Al2O3/GaN(0001), O atom (bonded to 3 Al at 1.72 to 1.87 Å; 3.0 Å from the defect's centre; 2.9 Å into the amorphous Al2O3 from the interface at the Ga face (0001) of GaN) at interstitial H (charge -1; 4.2 Å into the amorphous Al2O3 from the interface at the Ga face (0001) of GaN) in a stack by r²SCAN ΔSCF on HSE06 geometries (remark: atoms' shifts narrowly missed their lab check; one small model of the interface; the glass has partly ordered) -> defect-induced shift in the O 1s binding energy of the same atom -0.49 eV
α-Al2O3 (R-3c), nearest-neighbor Ca_Al–Hf_Al pair, charge -2, atom: O with 2 Al at 1.82 Å, 1 Ca at 2.08 Å and 1 Hf at 2.09 Å, 2.1 Å from the defect by PBEsol ΔSCF on r²SCAN geometries (remark: such values missed their lab check) -> ΔBE(O 1s) vs. defect-free bulk -1.90 eV
In-Ga-Zn oxide (amorphous, 3:1:1 metal atomic ratio), O atom (of a hydroxyl; neighbours Zn at 2.01 Å (which has 4 O), In at 2.12 Å (4 O), Zn at 2.18 Å (5 O); H at 1.013 Å; 1.01 Å from the defect) at interstitial H (charge -1; as a hydroxyl; nearest metals In at 2.3 Å, Zn at 2.3 Å, Zn at 2.6 Å, In at 2.7 Å and In at 2.8 Å) by HSE06 ΔSCF on r²SCAN geometries (remark: a learned potential made the glass; it may ionize in a larger cell; metals trap two of the electrons, and in HSE06 such forms are almost never as stable as charge +1; without the cell's charged background, about 0.2 eV higher per unit of positive charge) -> O 1s binding energy relative to the average for oxygen in the defect-free film 1.51 eV
amorphous In-Zn oxide (In:Zn = 2:1), O atom (of a hydroxyl; neighbours In at 2.19 Å (which has 5 O), In at 2.28 Å (6 O), In at 2.32 Å (5 O); H at 0.978 Å; 0.98 Å from the defect) at interstitial H (charge -1; as a hydroxyl; nearest metals In at 2.4 Å, In at 2.7 Å, In at 2.7 Å, In at 3.3 Å and In at 3.4 Å) by LAK ΔSCF on r²SCAN geometries (remark: a learned potential made the glass; it may ionize in a larger cell; metals trap two of the electrons, and in HSE06 such forms are almost never as stable as charge +1; without the cell's charged background, about 0.2 eV higher per unit of positive charge) -> O 1s binding energy relative to the average for oxygen in the defect-free film 1.81 eV
In-Ga-Zn oxide (amorphous, 3:2:1 metal atomic ratio), O atom (neighbours Ga at 1.79 Å (which has 4 O), Zn at 1.99 Å (5 O), In at 2.17 Å (6 O); 3.92 Å from the defect) at an O vacancy (charge 0; the missing O was bonded to 2 In, 1 Ga and 1 Zn; nearest metals In at 1.7 Å, Ga at 1.8 Å, Zn at 2.2 Å, In at 2.4 Å and In at 3.4 Å) by r²SCAN ΔSCF (remark: not checked against measurements; a learned potential made the glass) -> O 1s binding energy relative to the average for oxygen in the defect-free film -0.34 eV
TaN(001)/a-HfO2/TaN(001) stack with 4.8 extra O atoms per nm², O atom (bonded to 1 Al at 1.78 Å and 2 Hf at 2.03 to 2.15 Å; bonded to the added Al; 1.7 Å into the amorphous HfO2 from the electrode's outer plane) at Al on Ta's site (in the electrode's outer plane) in a stack by r²SCAN ΔSCF (remark: atoms' shifts narrowly missed their lab check; one small model of the interface; the stack has a lower, rebuilt form; the shift's zero is unsure by a few tenths of an eV) -> O 1s core-level shift relative to the mean binding energy 3 to 5.5 Å from the metal in defect-free amorphous HfO2 0.03 eV
HfO2/SiO2 on Si0.75Ge0.25(001) strained to Si, O atom (bonded to 2 Si at 1.61 to 1.62 Å with an angle of 152°; 3.0 Å from the defect's centre; 2.4 Å into the amorphous SiO2 from the Si0.75Ge0.25/SiO2 interface at the channel's upper face) at a Si dangling bond (backed by one Ge, one O and one Si) with added S (charge -1; 0.2 Å into the Si0.75Ge0.25 from the Si0.75Ge0.25/SiO2 interface at the channel's upper face) in a stack by r²SCAN ΔSCF on HSE06 geometries (remark: atoms' shifts narrowly missed their lab check; one small model of the interface; the alloy is an ordered stand-in) -> O 1s core-level shift relative to the mean binding energy inside the defect-free amorphous SiO2 on the channel's upper face -0.55 eV
hydroxylated hexagonal La2O3(0001) (10.0 OH/nm²), O atom (in C7H12NOZr; bonded to H and Zr; accepting 2 H bonds from O) of the adsorbed product of the step O-Zr(C5H5)(NMe2)2* + H2O → O-Zr(C5H5)(NMe2)(OH)* + HNMe2 (earlier: ZrCp(NMe2)3 binds at O-H and loses NMe2 as HNMe2), surface coverage 0.83 nm⁻² by PBEsol ΔSCF on r²SCAN+rVV10 geometries (remark: not checked against measurements; one of several forms of this termination; the surface is metastable, as it has a lower form; the product may have lower forms; a little less sure, as it converged slowly) -> O 1s BE shift from O with 2 bonded H neighbors in H2O vapor -5.28 eV
amorphous gallium-zinc oxide (1:5 Ga:Zn), O atom (neighbours Ga at 1.85 Å (which has 4 O), Zn at 1.94 Å (4 O), Zn at 1.99 Å (4 O); 2.36 Å from the defect) at an O vacancy (charge +2; the missing O was bonded to 1 Ga and 2 Zn; nearest metals Zn at 2.0 Å, Zn at 2.7 Å, Ga at 2.7 Å, Zn at 2.8 Å and Zn at 3.0 Å) by r²SCAN ΔSCF (remark: not checked against measurements; a learned potential made the glass; includes a lasting rearrangement of the glass; without the cell's charged background, about 0.2 eV higher per unit of positive charge) -> O 1s binding energy relative to the average for oxygen in the defect-free film 0.05 eV
fully NH-covered TiN(111), with NH on the N sites that continue the bulk lattice, O atom (bonded to C and Hf; accepting an H bond from N; one of 4 alike) of intact adsorbed Hf(OMe)4, surface coverage 1.08 nm⁻² by RPBE ΔSCF on r²SCAN+rVV10 geometries (remark: not checked against measurements; an idealized termination; the hole is probably overscreened in this small cell) -> core-level O 1s binding-energy shift (relative to O bonded to C and Hf in gaseous Hf(OMe)4, after adding the adsorbate-free surface's work function) -3.80 eV
Hf0.5Zr0.5O2 on SiO2/Si(001), O atom (bonded to 1 Si at 1.61 Å and 1 Zr at 1.98 Å with an angle of 145°; 4.9 Å from the defect's centre; 0.4 Å into the amorphous SiO2 from the SiO2/Hf0.5Zr0.5O2 interface nearest the channel's lower face) at interstitial H (charge -1; 2.2 Å into the amorphous SiO2 from the SiO2/Hf0.5Zr0.5O2 interface nearest the channel's lower face) in a stack by HSE06 ΔSCF (remark: atoms' shifts narrowly missed their lab check; one small model of the interface) -> O 1s core-level shift relative to the mean binding energy inside the defect-free amorphous SiO2 on the channel's upper face -1.63 eV
chlorinated rutile TiO2(110), with 2.6 terminal Cl and 2.6 bridging Cl per nm², O atom (bonded to H and C; donating an H bond to O) of intact adsorbed HCOOH, surface coverage 0.87 nm⁻² by HSE06 ΔSCF on r²SCAN+rVV10 geometries (remark: not checked against measurements) -> XPS chemical shift of O 1s vs. O bonded to H and C in the free HCOOH molecule -0.86 eV